First-principles data

[r2SCAN meta-GGA] rhombohedral RuLaBa2O6 (R-3): rms thermal displacement of O atoms parallel to c at 298 K = 0.121 Å, root-mean-square displacement of oxygen perpendicular to the c axis at 298 K = 0.111 Å
[r²SCAN+rVV10] Sr2ZnBiAs (P21/m): r.m.s. amplitude of vibration of strontium parallel to the a axis at 298 K = 0.141 Å, root mean square displacement (RMSD) of Sr along the crystallographic b axis at 298 K = 0.108 Å, rms thermal displacement of Sr atoms parallel to c at 298 K = 0.115 Å, r.m.s. amplitude of vibration of zinc parallel to the a axis at 298 K = 0.118 Å, root mean square displacement (RMSD) of Zn along the crystallographic b axis at 298 K = 0.124 Å, rms thermal displacement of Zn atoms parallel to c at 298 K = 0.139 Å
[r2SCAN meta-GGA] tetragonal ZnEuAsF (P4/nmm): rms thermal displacement of F atoms parallel to c at 298 K = 0.112 Å, root-mean-square displacement of fluorine perpendicular to the c axis at 298 K = 0.101 Å
[r2SCAN meta-GGA] hexagonal Re3Ba5O15Cl (P63cm): rms thermal displacement of Ba atoms parallel to c at 298 K = 0.102 Å, root-mean-square displacement of barium perpendicular to the c axis at 298 K = 0.099 Å, rms thermal displacement of Re atoms parallel to c at 298 K = 0.087 Å, root-mean-square displacement of rhenium perpendicular to the c axis at 298 K = 0.085 Å, rms thermal displacement of O atoms parallel to c at 298 K = 0.127 Å, root-mean-square displacement of oxygen perpendicular to the c axis at 298 K = 0.116 Å
[r2SCAN meta-GGA] orthorhombic AlBaH5 (Pna21): r.m.s. amplitude of vibration of barium parallel to the a axis at 298 K = 0.112 Å, root mean square displacement (RMSD) of Ba along the crystallographic b axis at 298 K = 0.108 Å, rms thermal displacement of Ba atoms parallel to c at 298 K = 0.103 Å, r.m.s. amplitude of vibration of aluminum parallel to the a axis at 298 K = 0.095 Å, root mean square displacement (RMSD) of Al along the crystallographic b axis at 298 K = 0.098 Å, rms thermal displacement of Al atoms parallel to c at 298 K = 0.094 Å
[r2SCAN meta-GGA] Li3FeN2 (Ibam): r.m.s. amplitude of vibration of nitrogen parallel to the a axis at 298 K = 0.072 Å, root mean square displacement (RMSD) of N along the crystallographic b axis at 298 K = 0.073 Å, rms thermal displacement of N atoms parallel to c at 298 K = 0.072 Å
[r²SCAN+rVV10] CdZnTeSe (R3m): rms thermal displacement of Se atoms parallel to c at 298 K = 0.116 Å, root-mean-square displacement of selenium perpendicular to the c axis at 298 K = 0.124 Å
[r2SCAN meta-GGA] perovskite CuSeO3 (Pnma): r.m.s. amplitude of vibration of oxygen parallel to the a axis at 298 K = 0.095 Å, root mean square displacement (RMSD) of O along the crystallographic b axis at 298 K = 0.087 Å, rms thermal displacement of O atoms parallel to c at 298 K = 0.101 Å
[r2SCAN meta-GGA] orthorhombic InMg2SbN4 (Pmn21): r.m.s. amplitude of vibration of magnesium parallel to the a axis at 298 K = 0.074 Å, root mean square displacement (RMSD) of Mg along the crystallographic b axis at 298 K = 0.072 Å, rms thermal displacement of Mg atoms parallel to c at 298 K = 0.077 Å, r.m.s. amplitude of vibration of indium parallel to the a axis at 298 K = 0.066 Å, root mean square displacement (RMSD) of In along the crystallographic b axis at 298 K = 0.072 Å, rms thermal displacement of In atoms parallel to c at 298 K = 0.072 Å
[r²SCAN+rVV10] CsLaCdTe3 (Cmcm): r.m.s. amplitude of vibration of cesium parallel to the a axis at 298 K = 0.149 Å, root mean square displacement (RMSD) of Cs along the crystallographic b axis at 298 K = 0.148 Å, rms thermal displacement of Cs atoms parallel to c at 298 K = 0.206 Å, r.m.s. amplitude of vibration of lanthanum parallel to the a axis at 298 K = 0.102 Å, root mean square displacement (RMSD) of La along the crystallographic b axis at 298 K = 0.148 Å, rms thermal displacement of La atoms parallel to c at 298 K = 0.108 Å
[r2SCAN meta-GGA] YAg2F5 (Pnma): r.m.s. amplitude of vibration of silver parallel to the a axis at 298 K = 0.129 Å, root mean square displacement (RMSD) of Ag along the crystallographic b axis at 298 K = 0.132 Å, rms thermal displacement of Ag atoms parallel to c at 298 K = 0.138 Å, r.m.s. amplitude of vibration of yttrium parallel to the a axis at 298 K = 0.121 Å, root mean square displacement (RMSD) of Y along the crystallographic b axis at 298 K = 0.083 Å, rms thermal displacement of Y atoms parallel to c at 298 K = 0.107 Å
[r²SCAN+U+rVV10] triclinic TiCrIn2F8 (P-1): r.m.s. amplitude of vibration of indium parallel to the a axis at 298 K = 0.129 Å, root mean square displacement (RMSD) of In along the crystallographic b axis at 298 K = 0.160 Å, rms thermal displacement of In atoms parallel to c at 298 K = 0.176 Å, r.m.s. amplitude of vibration of chromium parallel to the a axis at 298 K = 0.076 Å, root mean square displacement (RMSD) of Cr along the crystallographic b axis at 298 K = 0.108 Å, rms thermal displacement of Cr atoms parallel to c at 298 K = 0.078 Å
[r²SCAN+rVV10] monoclinic Sn2K2Se5 (C2/c): r.m.s. amplitude of vibration of potassium parallel to the a axis at 298 K = 0.193 Å, root mean square displacement (RMSD) of K along the crystallographic b axis at 298 K = 0.172 Å, rms thermal displacement of K atoms parallel to c at 298 K = 0.151 Å, r.m.s. amplitude of vibration of tin parallel to the a axis at 298 K = 0.118 Å, root mean square displacement (RMSD) of Sn along the crystallographic b axis at 298 K = 0.135 Å, rms thermal displacement of Sn atoms parallel to c at 298 K = 0.112 Å
[r2SCAN meta-GGA] MgZnHfO4 (Imma): r.m.s. amplitude of vibration of magnesium parallel to the a axis at 298 K = 0.072 Å, root mean square displacement (RMSD) of Mg along the crystallographic b axis at 298 K = 0.076 Å, rms thermal displacement of Mg atoms parallel to c at 298 K = 0.075 Å, r.m.s. amplitude of vibration of zinc parallel to the a axis at 298 K = 0.077 Å, root mean square displacement (RMSD) of Zn along the crystallographic b axis at 298 K = 0.074 Å, rms thermal displacement of Zn atoms parallel to c at 298 K = 0.076 Å
[r2SCAN meta-GGA] hexagonal Fe3Y (P63/mmc): rms thermal displacement of Y atoms parallel to c at 298 K = 0.079 Å, root-mean-square displacement of yttrium perpendicular to the c axis at 298 K = 0.075 Å, rms thermal displacement of Fe atoms parallel to c at 298 K = 0.076 Å, root-mean-square displacement of iron perpendicular to the c axis at 298 K = 0.083 Å
[r2SCAN meta-GGA] orthorhombic DyAsSe (Pnma): r.m.s. amplitude of vibration of selenium parallel to the a axis at 298 K = 0.082 Å, root mean square displacement (RMSD) of Se along the crystallographic b axis at 298 K = 0.072 Å, rms thermal displacement of Se atoms parallel to c at 298 K = 0.072 Å
[r2SCAN meta-GGA] Ta5Ga3 (I4/mcm): rms thermal displacement of Ta atoms parallel to c at 298 K = 0.066 Å, root-mean-square displacement of tantalum perpendicular to the c axis at 298 K = 0.060 Å, rms thermal displacement of Ga atoms parallel to c at 298 K = 0.076 Å, root-mean-square displacement of gallium perpendicular to the c axis at 298 K = 0.064 Å
[r2SCAN meta-GGA] orthorhombic ordered In0.5Al0.5N (Pmc21): r.m.s. amplitude of vibration of indium parallel to the a axis at 298 K = 0.063 Å, root mean square displacement (RMSD) of In along the crystallographic b axis at 298 K = 0.063 Å, rms thermal displacement of In atoms parallel to c at 298 K = 0.067 Å, r.m.s. amplitude of vibration of aluminum parallel to the a axis at 298 K = 0.062 Å, root mean square displacement (RMSD) of Al along the crystallographic b axis at 298 K = 0.060 Å, rms thermal displacement of Al atoms parallel to c at 298 K = 0.061 Å
[r2SCAN meta-GGA] monoclinic potassium holmium tungstate (KHoW2O8) (C2/c): r.m.s. amplitude of vibration of tungsten parallel to the a axis at 298 K = 0.068 Å, root mean square displacement (RMSD) of W along the crystallographic b axis at 298 K = 0.065 Å, rms thermal displacement of W atoms parallel to c at 298 K = 0.065 Å, r.m.s. amplitude of vibration of oxygen parallel to the a axis at 298 K = 0.094 Å, root mean square displacement (RMSD) of O along the crystallographic b axis at 298 K = 0.089 Å, rms thermal displacement of O atoms parallel to c at 298 K = 0.089 Å
[r2SCAN meta-GGA] 6H-perovskite Ru2ErBa3O9: rms thermal displacement of Ba atoms parallel to c at 298 K = 0.097 Å, root-mean-square displacement of barium perpendicular to the c axis at 298 K = 0.086 Å, rms thermal displacement of Er atoms parallel to c at 298 K = 0.057 Å, root-mean-square displacement of erbium perpendicular to the c axis at 298 K = 0.060 Å, rms thermal displacement of Ru atoms parallel to c at 298 K = 0.055 Å, root-mean-square displacement of ruthenium perpendicular to the c axis at 298 K = 0.057 Å
[r²SCAN+rVV10] Ca2ZrSe4 (Pbam): r.m.s. amplitude of vibration of selenium parallel to the a axis at 298 K = 0.098 Å, root mean square displacement (RMSD) of Se along the crystallographic b axis at 298 K = 0.103 Å, rms thermal displacement of Se atoms parallel to c at 298 K = 0.094 Å
[r2SCAN meta-GGA] orthorhombic Ta2SrBaO7 (Immm): r.m.s. amplitude of vibration of barium parallel to the a axis at 298 K = 0.079 Å, root mean square displacement (RMSD) of Ba along the crystallographic b axis at 298 K = 0.081 Å, rms thermal displacement of Ba atoms parallel to c at 298 K = 0.105 Å, r.m.s. amplitude of vibration of strontium parallel to the a axis at 298 K = 0.077 Å, root mean square displacement (RMSD) of Sr along the crystallographic b axis at 298 K = 0.082 Å, rms thermal displacement of Sr atoms parallel to c at 298 K = 0.091 Å
[r2SCAN meta-GGA] trigonal HfLiKF6 (P-31c): rms thermal displacement of K atoms parallel to c at 298 K = 0.133 Å, root-mean-square displacement of potassium perpendicular to the c axis at 298 K = 0.167 Å, rms thermal displacement of Li atoms parallel to c at 298 K = 0.200 Å, root-mean-square displacement of lithium perpendicular to the c axis at 298 K = 0.146 Å, rms thermal displacement of Hf atoms parallel to c at 298 K = 0.147 Å, root-mean-square displacement of hafnium perpendicular to the c axis at 298 K = 0.121 Å
[r²SCAN+U] Zn2FeAl3O8 (R-3m): rms thermal displacement of O atoms parallel to c at 298 K = 0.064 Å, root-mean-square displacement of oxygen perpendicular to the c axis at 298 K = 0.063 Å
[r2SCAN meta-GGA] monoclinic AlBiSr3O6 (P21/c): r.m.s. amplitude of vibration of aluminum parallel to the a axis at 298 K = 0.058 Å, root mean square displacement (RMSD) of Al along the crystallographic b axis at 298 K = 0.077 Å, rms thermal displacement of Al atoms parallel to c at 298 K = 0.057 Å, r.m.s. amplitude of vibration of oxygen parallel to the a axis at 298 K = 0.088 Å, root mean square displacement (RMSD) of O along the crystallographic b axis at 298 K = 0.093 Å, rms thermal displacement of O atoms parallel to c at 298 K = 0.089 Å
[r2SCAN meta-GGA] monoclinic strontium tellurite (SrTeO3) (P21/c): r.m.s. amplitude of vibration of oxygen parallel to the a axis at 298 K = 0.130 Å, root mean square displacement (RMSD) of O along the crystallographic b axis at 298 K = 0.117 Å, rms thermal displacement of O atoms parallel to c at 298 K = 0.124 Å
[r2SCAN meta-GGA] Hf3BN2 (Immm): r.m.s. amplitude of vibration of hafnium parallel to the a axis at 298 K = 0.052 Å, root mean square displacement (RMSD) of Hf along the crystallographic b axis at 298 K = 0.051 Å, rms thermal displacement of Hf atoms parallel to c at 298 K = 0.051 Å, r.m.s. amplitude of vibration of boron parallel to the a axis at 298 K = 0.059 Å, root mean square displacement (RMSD) of B along the crystallographic b axis at 298 K = 0.058 Å, rms thermal displacement of B atoms parallel to c at 298 K = 0.058 Å
[r2SCAN meta-GGA] orthorhombic HfLa2O5 (Pnma): r.m.s. amplitude of vibration of lanthanum parallel to the a axis at 298 K = 0.072 Å, root mean square displacement (RMSD) of La along the crystallographic b axis at 298 K = 0.063 Å, rms thermal displacement of La atoms parallel to c at 298 K = 0.074 Å, r.m.s. amplitude of vibration of hafnium parallel to the a axis at 298 K = 0.064 Å, root mean square displacement (RMSD) of Hf along the crystallographic b axis at 298 K = 0.057 Å, rms thermal displacement of Hf atoms parallel to c at 298 K = 0.063 Å
[r2SCAN meta-GGA] monoclinic Zn2Sr2As3 (C2/m): r.m.s. amplitude of vibration of strontium parallel to the a axis at 298 K = 0.100 Å, root mean square displacement (RMSD) of Sr along the crystallographic b axis at 298 K = 0.095 Å, rms thermal displacement of Sr atoms parallel to c at 298 K = 0.091 Å, r.m.s. amplitude of vibration of zinc parallel to the a axis at 298 K = 0.110 Å, root mean square displacement (RMSD) of Zn along the crystallographic b axis at 298 K = 0.104 Å, rms thermal displacement of Zn atoms parallel to c at 298 K = 0.107 Å
[r2SCAN meta-GGA] Pb2(CO3)Br2 (P4/mbm): rms thermal displacement of Br atoms parallel to c at 298 K = 0.171 Å, root-mean-square displacement of bromine perpendicular to the c axis at 298 K = 0.137 Å
[r²SCAN+U] tetragonal Fe2MnF6 (P42/mnm): rms thermal displacement of Mn atoms parallel to c at 298 K = 0.084 Å, root-mean-square displacement of manganese perpendicular to the c axis at 298 K = 0.094 Å, rms thermal displacement of Fe atoms parallel to c at 298 K = 0.080 Å, root-mean-square displacement of iron perpendicular to the c axis at 298 K = 0.089 Å, rms thermal displacement of F atoms parallel to c at 298 K = 0.099 Å, root-mean-square displacement of fluorine perpendicular to the c axis at 298 K = 0.124 Å
[r²SCAN+U] FeLiSi2O6 pyroxene (P21/c): r.m.s. amplitude of vibration of silicon parallel to the a axis at 298 K = 0.061 Å, root mean square displacement (RMSD) of Si along the crystallographic b axis at 298 K = 0.069 Å, rms thermal displacement of Si atoms parallel to c at 298 K = 0.061 Å, r.m.s. amplitude of vibration of oxygen parallel to the a axis at 298 K = 0.080 Å, root mean square displacement (RMSD) of O along the crystallographic b axis at 298 K = 0.091 Å, rms thermal displacement of O atoms parallel to c at 298 K = 0.081 Å